DFT results

- amorphous SiO₂ surface bearing 4.1 OH groups per nm², reaction O-H* + Ru(EtCp)2 → O-Ru(EtCp)* + EtCpH (Ru(EtCp)2 = bis(ethylcyclopentadienyl)ruthenium) at a full inhibitor layer of 1,3-diisopropylimidazol-2-ylidene (bound by IiPr + H* → C9H17N2*; 0.7 per nm²), 1.45 nm² cell, gas at 10 Pa: transition-state theory on r2SCAN+rVV10 (remark: not checked against measurements; one patch of a glass that a learned potential made; the slab has a lower form; with estimated vibrations) log10 of the rate coefficient for desorption of the gaseous product in s⁻¹ at 250 °C 1.1